Formula & Symmetry & Functional & Result \\
\hline
B₂LaN₃Ni₂Y₂ & I4/mmm & r2SCAN meta-GGA & volume-normalized absorption cross section of a small nanosphere in water (400–700 nm) 15 μm²/μm³; volume-normalized absorption cross section of a small nanosphere in water (700–1350 nm) 14 μm²/μm³ \\
NaUO2Br2 & Amm2 & HSE06 hybrid DFT & calculated minimum direct energy gap 3.68 eV \\